Within r2SCAN+U, Ra2MgPuO6 (Fm-3m) is found to have a field gradient Vzz (O) of 3.96 ×10²¹ V/m², a field gradient's asymmetry (O) of 0.47, a quadrupole coupling size (O) of 2.45 MHz and a highest NQR line (O) of 0.708 MHz.

Within r2SCAN, Ta3Mo2Cr (Cmmm) is found to have a sizes of spin moments (with spin-orbit coupling, Cr) of 1.64 μB.

HgTiVI6 (P312) was studied in r2SCAN+U+rVV10, where its effective density of valence states at 300 K equals 5e+18 per cm³, its distance to the next valence band of its spin equals 0.57 eV and its distance to the valence top of the other spin equals 0.02 eV.

SrFe(PO4)2 (P-1) was studied in r2SCAN+U, where its nearest neighbours (P–O) equals 1.51 Å, its nearest neighbours (Fe–O) equals 1.89 Å and its nearest neighbours (Sr–O) equals 2.55 Å.

Tl2MoCl2F4 (C2/m) was studied in r2SCAN+U, where its nearest neighbours (Mo–F) equals 1.94 Å, its nearest neighbours (Mo–Cl) equals 2.46 Å and its nearest neighbours (Tl–F) equals 2.94 Å.

MnCr2Ti3(PO4)6 (P1) was studied in r2SCAN+U, where its nearest neighbours (P–O) equals 1.48 Å, its nearest neighbours (Ti–O) equals 1.86 Å, its nearest neighbours (Mn–O) equals 2.03 Å and its nearest neighbours (Cr–O) equals 2.07 Å.

AgCu5Br12 (P-1) was studied in r2SCAN+U+rVV10, where its formation energy equals -0.42 eV/atom.

Within r2SCAN, Y4RhSb (P21/m) is found to have a permittivity at 633 nm (ε1) of 2.2 and a permittivity at 633 nm (ε2) of 13.

Within r2SCAN, FePd6Te (P4/mmm) is found to have a log moment slope with log volume of 0.48 and a hydrostatic bulk modulus of 159 GPa.

Within r2SCAN+rVV10, BaAu2SiSeS3 (P1) is found to have a mean Bader charge (Ba) of 1.55 e, a mean Bader charge (Au) of 0.06 e, a mean Bader charge (Si) of 2.54 e, a mean Bader charge (Se) of -0.91 e and a mean Bader charge (S) of -1.10 e.

Within GW (G0W0 from r2SCAN), thorianite (ThO2) is found to have a quasiparticle weight at valence top of 0.78 and a quasiparticle weight at conduction bottom of 0.83.

SmNiSi2 (Cmcm) was studied in r2SCAN, where its permittivity at 633 nm (ε1) equals 3.2 and its permittivity at 633 nm (ε2) equals 18.